Calculated properties

- transition state of the gas-phase silylation MoH2Cp2 + SiH4 → MoH(SiH3)Cp2 + H2, reaction path with 2S+1 = 1: ωB97X-D3(BJ) H-H distance (forming bond) 1.28 Å, H-H Mayer bond order (forming bond) 0.22
- transition structure for VH(OH)Cl3 formation by gas-phase addition of H2 to VOCl3, reaction path with 2S+1 = 1: ωB97X-D3(BJ) H-H distance (breaking bond) 1.18 Å, H-H Mayer bond order (breaking bond) 0.24, V-H distance (forming bond) 1.69 Å, V-H Mayer bond order (forming bond) 0.70, H-O distance (forming bond) 1.19 Å, H-O Mayer bond order (forming bond) 0.48